compound & space group & functional & absorption cross section per unit volume of a small sphere in water from 400 to 700 nm [μm²/μm³] & absorption cross section per unit volume of a small sphere in water from 700 to 1350 nm [μm²/μm³] \\
\hline
BaCa2PdO5 & #71 & r²SCAN & 5.9 & 3.1 \\
CuInGa & #216 & r²SCAN & 6.9 & 3.9 \\
La7Sb & Fm-3m & r²SCAN & 18 & 2.8 \\
La2Rh2Au3 & #12 & r²SCAN & 13 & 5.0 \\